- Bi2 S1 Se2 (#166), hole transport: r2SCAN with spin–orbit coupling (remark: The undoped crystal's own electrons and holes change the coefficient by 10 μV/K or more up to 10¹⁸ per cm³ at 300 K, up to 10¹⁹ at 600 K and up to 10²⁰ at 900 K, and the second set's often at heavier doping and lower temperature too. Those values, of which some even have their sign reversed, hang on the gap, and on giving electrons and holes the same relaxation time. r2SCAN usually makes a gap too narrow. HSE06 gives these bands a gap of 0.13 eV) thermoelectric power at 900 K and a carrier density of 1e+18 cm⁻³ -14 μV/K, thermoelectric power at 900 K and a carrier density of 1e+19 cm⁻³ 60 μV/K
- Ga1 Hf5 Sb3 (#193), neutral antimony vacancy, μ_Sb at the Sb-rich limit: r2SCAN (remark: ends as Ga on Sb's site beside a vacancy of Ga) formation energy E_f 1.38 eV
- Li2ZnSnS4 (Pc): r2SCAN rms atomic displacement of lithium per Cartesian direction at 298 K 0.143 angstrom, rms atomic displacement of zinc per Cartesian direction at 298 K 0.116 angstrom, rms atomic displacement of tin per Cartesian direction at 298 K 0.100 angstrom, rms atomic displacement of sulfur per Cartesian direction at 298 K 0.111 angstrom
- Ag1 Fe1 O6 Se2 (#33): r2SCAN with spin–orbit coupling magnetocrystalline anisotropy constant 0.031 MJ/m³, magnetocrystalline anisotropy energy 0.028 meV per magnetic atom
- Co3 Nb2 Rh3 (#47): r2SCAN with spin–orbit coupling magnetocrystalline anisotropy constant 0.15 MJ/m³, magnetocrystalline anisotropy energy 0.033 meV per magnetic atom, μ₀H_a 0.99 T, κ (magnetic hardness) 1.15, theoretical maximum energy product 27 kJ/m³
- Fm-3m GeTe(110) on Pnma LaInO3(001): r2SCAN+rVV10 interface dipole barrier 0.89 eV
- Cd2 P2 Sr1 (#164), electrons as charge carriers: HSE06 with spin–orbit coupling thermoelectric power at 300 K and a carrier density of 1e+18 cm⁻³ -235 μV/K, thermoelectric power at 300 K and a carrier density of 1e+19 cm⁻³ -96 μV/K, thermoelectric power at 300 K and a carrier density of 1e+20 cm⁻³ -67 μV/K
- F6 Fe1 O2 (#2): r2SCAN+rVV10 shifted to the HSE06 gap real part of the refractive index at 589 nm with the electric field 19° off the a axis 1.87, index of refraction at 589 nm along a principal axis tilted 28° from b 2.02, refractive index (589 nm, 54° from c) 2.49
- PuNF (P4/nmm): r2SCAN calculated Eg^dir 0.55 eV
- AgAlS2 (101)/MgGeP2 (101) junction, fit 2: r2SCAN+rVV10 work of separation 1.01 J m-2, interface dipole potential step 0.82 eV
- rhombohedral GeTe (11-20)/cubic C (110) junction: r2SCAN+rVV10 work of separation 2.18 J m-2, interface dipole barrier -0.41 eV
- Ba2Cu2O5 (Pna21): r2SCAN square root of the a-axis mean-square displacement of Ba at 298 K 0.120 angstrom, root-mean-square displacement of barium atoms along b at 298 K 0.098 angstrom, root-mean-square displacement of barium along the c axis at 298 K 0.095 angstrom, square root of the a-axis mean-square displacement of Cu at 298 K 0.087 angstrom, root-mean-square displacement of copper atoms along b at 298 K 0.101 angstrom, root-mean-square displacement of copper along the c axis at 298 K 0.084 angstrom
- BaN (C2/m): r2SCAN+rVV10 rms atomic displacement of barium per Cartesian direction at 298 K 0.106 angstrom, rms atomic displacement of nitrogen per Cartesian direction at 298 K 0.124 angstrom
- CuSeO4 (P-1), at 300 K: r2SCAN median mean free path of heat carriers 13 nm, median heat-carrier lifetime 5.4 ps
- ordered InAs0.5P0.5 (#122), antisite arsenic on the indium sublattice: HSE06 double donor level (+2/+1) above Ev 0.45 eV, double donor level (+2/+1) below Ec 0.45 eV, donor level (+1/0) above Ev 0.75 eV, donor level (+1/0) below Ec 0.16 eV
- Co3 Ni6 S8 (#44): HSE06 calculated band gap 0.47 eV